Computed values

hybrid DFT (HSE06) predicts that the (100) Pd₇InGe₂ surface (I4/mmm, #139) (t_film = 6.0 Å) has a WF of 4.76 eV.
AM05 gives the (100) La₂Zn₂In surface (P4/mbm, #127) (t_film = 10.8 Å) a WF of 2.08 eV.
AM05 predicts that a neutral Te monovacancy (V_Te) (next to 2 Hf and 1 Zr) in a sheet of HfZrS₂Te₂ (36-atom simulation cell) has a WF of 4.72 eV.
TM predicts that the (101̄0) Ca₃Mg₃In₂ surface (P6̄2m, #189) (t_film = 6.9 Å) has a WF of 3.00 eV.
DFT (PBEsol) gives As at the S position (As_S) in a sheet of HfS₂ (1/24 substitution) a WF of 6.18 eV.
DFT (PBEsol) predicts that a (010)-oriented film of FeCo₅ (thickness t ≈ 10 Å) has a WF of 4.72 eV.
DFT (PBEsol) predicts that the (100) EuPtGe₃ surface (I4mm, #107) (t_film = 8.9 Å) has a WF of 4.19 eV.
r²SCAN+SOC gives the (001) LaPdSn₂ surface (Cmcm, #63) (t_film = 6.9 Å) a WF of 4.00 eV.
DFT (PBEsol) gives the (112̄0) CoPdNi₅ surface (R3m, #160) (t_film = 3.8 Å) a WF of 4.64 eV.
hybrid DFT (HSE06) gives the (101̄0) FeAl₆Si₂ surface (P6̄2m, #189) (t_film = 5.8 Å) a WF of 4.15 eV.
DFT (r2SCAN) predicts that the (010) surface of Au4Sn2Bi3 (C2/m) (6.3 Å film) has a WF of 4.26 eV.
HSEsol gives the (001) RuP₃ surface (P1̄, #2) (t_film = 18.1 Å) a WF of 5.24 eV.